Simulation summary

Crystal, Case, Method, Remark, Initial-state ΔBE(O 1s) vs. the O mean in the defect-free film [eV], Initial-state oxygen 1s core-electron binding energy minus that of the same atom without the defect [eV]
amorphous InGaZnO4 (cooled at 3 K/ps), "O atom (bonded to 2 In and 1 Zn; to 2 In and 2 Zn without the defect; 2.47 Å from the defect) at an O vacancy (charge +2; the missing O was bonded to 3 In; nearest metals In at 1.9 Å, In at 2.3 Å, In at 2.3 Å, Ga at 3.0 Å and Ga at 3.5 Å)", r2SCAN, "not checked against measurements; a learned potential made the glass; without the cell's charged background, about 0.2 eV higher per unit of positive charge; with the core hole its sign may differ", 0.11, 0.30